Simulation summary

When monoclinic Sn2BiAgS4 (P2/m) is calculated with r²SCAN, the elastic tensor component C46 is 9.9 GPa.
When orthorhombic Bi3Sc5 (Pnma) is calculated with r²SCAN, the elastic tensor component C11 is 115 GPa, the elastic tensor component C12 is 44.5 GPa, the elastic tensor component C13 is 42.5 GPa, the elastic tensor component C22 is 123 GPa, the elastic tensor component C23 is 45.9 GPa and the elastic tensor component C33 is 114 GPa.
When tetragonal Al8Cr4La (I4/mmm) is calculated with r²SCAN, the elastic tensor component C11 is 222 GPa, the elastic tensor component C12 is 25.7 GPa, the elastic tensor component C13 is 40.6 GPa, the elastic tensor component C33 is 178 GPa, the elastic tensor component C44 is 86.4 GPa and the elastic tensor component C66 is 67.1 GPa.
We ran r²SCAN on Li3Al(BO3)2 (P-1) and found that its elastic tensor component C45 is -6.7 GPa, its elastic tensor component C46 is -0.3 GPa and its elastic tensor component C56 is -16.1 GPa.
We ran r²SCAN on monoclinic Cu3K2As4O12 (C2/m) and found that its elastic tensor component C46 is 9.1 GPa.
We ran r²SCAN on ZrNbW (Imma) and found that its elastic tensor component C44 is 69.9 GPa, its elastic tensor component C55 is 59.4 GPa and its elastic tensor component C66 is 51.9 GPa.
We ran r²SCAN on Pd6Cu5Te (Immm) and found that its elastic tensor component C11 is 224 GPa, its elastic tensor component C12 is 153 GPa, its elastic tensor component C13 is 108 GPa, its elastic tensor component C22 is 173 GPa, its elastic tensor component C23 is 147 GPa and its elastic tensor component C33 is 210 GPa.
When hexagonal ReK2H9 (P-62m) is calculated with r²SCAN, the elastic tensor component C11 is 33.3 GPa, the elastic tensor component C12 is 15.7 GPa, the elastic tensor component C13 is 12.0 GPa, the elastic tensor component C33 is 30.4 GPa and the elastic tensor component C44 is 9.9 GPa.
When orthorhombic BiAgCeS4 (Imma) is calculated with r2SCAN+rVV10, the elastic tensor component C11 is 76.8 GPa, the elastic tensor component C12 is 41.5 GPa, the elastic tensor component C13 is 53.5 GPa, the elastic tensor component C22 is 90.8 GPa, the elastic tensor component C23 is 51.7 GPa and the elastic tensor component C33 is 77.6 GPa.
When monoclinic Sr2BN2I (P21/m) is calculated with r²SCAN, the elastic tensor component C11 is 54.7 GPa, the elastic tensor component C12 is 32.1 GPa, the elastic tensor component C13 is 25.5 GPa, the elastic tensor component C22 is 76.0 GPa, the elastic tensor component C23 is 21.2 GPa and the elastic tensor component C33 is 52.6 GPa.
When orthorhombic VHfB2 (Amm2) is calculated with r²SCAN, the elastic tensor component C44 is 187 GPa, the elastic tensor component C55 is 194 GPa and the elastic tensor component C66 is 222 GPa.
We ran r²SCAN on monoclinic GdS2 (P21/c) and found that its elastic tensor component C11 is 169 GPa, its elastic tensor component C12 is 57.4 GPa, its elastic tensor component C13 is 44.7 GPa, its elastic tensor component C22 is 135 GPa, its elastic tensor component C23 is 51.7 GPa and its elastic tensor component C33 is 138 GPa.